{"formula": "monoclinic GaPt₃Pd₄", "sg": "#12", "xc": "DFT-r2SCAN", "small-sphere absorption in water over the 400–700 nm range [μm²/μm³]": 16, "small-sphere absorption in water over the 700–1350 nm range [μm²/μm³]": 3.3}
{"formula": "tetragonal Co₂CaP₂", "sg": "#139", "xc": "DFT-r2SCAN", "small-sphere absorption in water over the 400–700 nm range [μm²/μm³]": 20, "small-sphere absorption in water over the 700–1350 nm range [μm²/μm³]": 8.2}
{"formula": "tetragonal Sr₄NTe₂", "sg": "#139", "xc": "r²SCAN+rVV10", "small-sphere absorption in water over the 400–700 nm range [μm²/μm³]": 5.2, "small-sphere absorption in water over the 700–1350 nm range [μm²/μm³]": 22}
{"formula": "Mg2PtGe", "sg": "P63/mmc", "xc": "DFT-r2SCAN", "small-sphere absorption in water over the 400–700 nm range [μm²/μm³]": 15, "small-sphere absorption in water over the 700–1350 nm range [μm²/μm³]": 3.8}
{"formula": "rhombohedral Pt₃PdSe₈", "sg": "#166", "xc": "r²SCAN+rVV10", "small-sphere absorption in water over the 400–700 nm range [μm²/μm³]": 11, "small-sphere absorption in water over the 700–1350 nm range [μm²/μm³]": 2.6}
{"formula": "cubic GaNd₃", "sg": "#221", "xc": "DFT-r2SCAN", "small-sphere absorption in water over the 400–700 nm range [μm²/μm³]": 16, "small-sphere absorption in water over the 700–1350 nm range [μm²/μm³]": 4.0}
{"formula": "Sc2CoIn8", "sg": "P4/mmm", "xc": "DFT-r2SCAN", "small-sphere absorption in water over the 400–700 nm range [μm²/μm³]": 12, "small-sphere absorption in water over the 700–1350 nm range [μm²/μm³]": 3.6}
{"formula": "trigonal In₂Hf₄CP", "sg": "#164", "xc": "DFT-r2SCAN", "small-sphere absorption in water over the 400–700 nm range [μm²/μm³]": 14, "small-sphere absorption in water over the 700–1350 nm range [μm²/μm³]": 4.6}
{"formula": "orthorhombic AuSc₂Si₃", "sg": "#69", "xc": "DFT-r2SCAN", "small-sphere absorption in water over the 400–700 nm range [μm²/μm³]": 13, "small-sphere absorption in water over the 700–1350 nm range [μm²/μm³]": 5.1}
{"formula": "SrAg3Au9", "sg": "C2/m", "xc": "DFT-r2SCAN", "small-sphere absorption in water over the 400–700 nm range [μm²/μm³]": 30, "small-sphere absorption in water over the 700–1350 nm range [μm²/μm³]": 3.1}
{"formula": "tetragonal NiFeTi₂", "sg": "#123", "xc": "DFT-r2SCAN", "small-sphere absorption in water over the 400–700 nm range [μm²/μm³]": 12, "small-sphere absorption in water over the 700–1350 nm range [μm²/μm³]": 5.9}
{"formula": "NaTeI4", "sg": "I-4m2", "xc": "r²SCAN+rVV10", "small-sphere absorption in water over the 400–700 nm range [μm²/μm³]": 44, "small-sphere absorption in water over the 700–1350 nm range [μm²/μm³]": 9.1}
{"formula": "orthorhombic HgCaSi", "sg": "#63", "xc": "DFT-r2SCAN", "small-sphere absorption in water over the 400–700 nm range [μm²/μm³]": 17, "small-sphere absorption in water over the 700–1350 nm range [μm²/μm³]": 8.7}
{"formula": "ScHf2InC", "sg": "P4/mmm", "xc": "DFT-r2SCAN", "small-sphere absorption in water over the 400–700 nm range [μm²/μm³]": 7.4, "small-sphere absorption in water over the 700–1350 nm range [μm²/μm³]": 3.6}
{"formula": "tetragonal Ga₅AgMg₂", "sg": "#139", "xc": "DFT-r2SCAN", "small-sphere absorption in water over the 400–700 nm range [μm²/μm³]": 5.3, "small-sphere absorption in water over the 700–1350 nm range [μm²/μm³]": 1.2}
{"formula": "tetragonal SnMnAu₂", "sg": "#123", "xc": "DFT-r2SCAN", "small-sphere absorption in water over the 400–700 nm range [μm²/μm³]": 13, "small-sphere absorption in water over the 700–1350 nm range [μm²/μm³]": 3.3}